First-principles data

- cubic ordered Zn0.25Cd0.75S (P-43m): HSE06 computed smallest direct gap 2.344 eV